First-principles data

PBEsol predicts that Ba substituting for Na (site 1 of 2) in tetragonal Na₃PaF₈ (sodium protactinium fluoride) (I4/mmm) (substitution level 1/6) has a cell spin magnetic moment of 1 Bohr magnetons and a max. atomic spin moment ms of 0.445 Bohr magnetons.

SCC-DFTB (tight binding) predicts that the (0001) surface of 2H-Ag (9.6 Å thick layer) has a near-Fermi-level density of states (DOS, window half-width ≈ 0.2 eV) of 0.363 states/eV per atom.

LAK predicts that the (100) surface of tetragonal Pb₂SnTiO₆ (lead tin titanium oxide) (I4/m) (8.5 Å thick layer) (remark: doubtful: it includes the strain energy of another functional's geometry) has a surface energy per unit area of 1.13 J m⁻².

PBEsol predicts that the (001) surface of monoclinic TiGe₂O₆ (C2) (5.8 Å thick layer) has an ionisation energy of 7.29 eV.